Computed values

Ta3Mo4 in I4/mmm
functional: PET-MAD-S 1.6 (machine-learned potential)
ΔE_f: -0.19 eV atom⁻¹

Ag8Al in I4/mmm
functional: r²SCAN+D4
remark: doubtful: it includes the strain energy of another functional's geometry
ΔE_f: -0.01 eV atom⁻¹

Ir4PtAl5 in P4/mmm
functional: MS-B86bl
remark: doubtful: it includes the strain energy of another functional's geometry
ΔE_f: -0.99 eV atom⁻¹

In7AlP4As4 in Pm
functional: SOGGA11
remark: doubtful: it includes the strain energy of another functional's geometry
ΔE_f: -0.23 eV atom⁻¹

boron monoselenide (BSe) in Fmm2
functional: PET-MAD-S 1.6+D3(BJ) (machine-learned potential)
ΔE_f: -0.21 eV atom⁻¹

Y2AuZn in Fm-3m
functional: PBEsol
ΔE_f: -0.62 eV atom⁻¹

SnGeSi₂O₈ in P1
functional: MACE-MPA-0+D3(BJ) (machine-learned potential)
ΔE_f: -2.30 eV atom⁻¹

Ru4Ir5Co3 in P3m1
functional: SevenNet-l3i5 (machine-learned potential)
ΔE_f: 0.00 eV atom⁻¹